Computed values

reaction AlH2(EtCp)* → AlH2* + (EtCp)* on Al/Ni-terminated NiAl(110) / rev-vdW-DF2 (remark: this method missed its lab check; the saddle has no imaginary mode on a rigid slab; the barrier may be far too high, as the path may not begin at the reactant's lowest pose; DFT didn't follow the whole path; the saddle is mainly another motion than the bond's breaking) / energy barrier for the surface reaction from the adsorbed initial state: 0.66 eV / ETS relative to the gas-phase reactant: -1.60 eV
gaseous BH3(OMe2), name: (dimethyl ether)trihydridoboron / B2GP-PLYP-D3(BJ)//ωB97X-D3(BJ) (remark: not checked against measurements) / vertical IE: 10.48 eV / adiabatic IE: 8.88 eV
non-crystalline SiO₂ with 4.1 surface OH groups per square nanometer, tricarbonyl(1,3-cyclohexadiene)ruthenium adsorbed on a full inhibitor layer of bis(dimethylamino)dimethylsilane (bound by SiMe2(NMe2)2 + H* → SiC4H12N* + C2H7N; 2.1 per nm²), 1.45 nm² supercell, gas pressure 10 Pa / transition-state theory on HSE06-D3(BJ)//r²SCAN+rVV10 (remark: not checked against measurements; one patch of a glass that a learned potential made; the slab has a lower form; with estimated vibrations) / log10 θeq of the intact molecule at 250 °C, neglecting reactions: -7.4
free-standing (011) slab of polar orthorhombic (Pca21) Hf₀.₅Zr₀.₅O₂ with 8 cation layers, polar along c, Hf and Zr ordered in alternate layers, after adsorption of 3 NH₃ on each face of the 37 Å² cell / one-shot HSE06 on r²SCAN+rVV10 orbitals and geometries (remark: not checked against measurements) / energy of the parent bulk crystal relative to the bulk monoclinic (P21/c) phase: 66.1 meV per cation
gas-phase dissociation SnH3(SiMe3)⁺ → SnH2(SiMe3)⁺ + H / ωB97M-V//ωB97X-D3(BJ) (remark: not checked against measurements) / E_diss at 0 K: 1.50 eV
non-crystalline Al₂O₃ with 7.2 surface OH groups per square nanometer, reaction WCl5 → WCl4* + Cl*, 1.11 nm² surface unit cell / optB88-vdW//r²SCAN+rVV10 (remark: not checked against measurements; one patch of a glass that a learned potential made; other bonds change too; the product is barely a minimum; the slab has a lower form) / ΔE, separated reactants → adsorbed products: -1.65 eV
N at the coincidence interface of Ru(0001) with Si-terminated 3C-SiC(111), one solute atom per 0.76 nm², matched at 4:3 surface cells, rotated by 30°, SiC strained by 1.4% and 1.4% / PBEsol (remark: the same calculation in r2SCAN missed its lab check; an idealized interface, with no sites tried inside the SiC) / change in Griffith work of interfacial separation per solute atom (Rice-Wang, negative if embrittling), solute on the ruthenium fracture surface: -1.39 eV
m-ZrO₂(-111) hydroxylated with 4.5 bridging OH nm⁻², reaction C4H12NOSi* + H2 → C4H13NOSi + H* at a full inhibitor layer of bis(dimethylamino)dimethylsilane (bound by SiMe2(NMe2)2 + H* → SiC4H12N* + C2H7N; 2.3 per nm²), 1.33 nm² surface unit cell / HSE06-D3(BJ)//r²SCAN+rVV10 (remark: r2SCAN+rVV10 missed its lab check on layers' densities and losses; other bonds change too) / net reaction energy with reactants and products at infinite separation: 2.87 eV / desorption energy of the gaseous by-product: 1.43 eV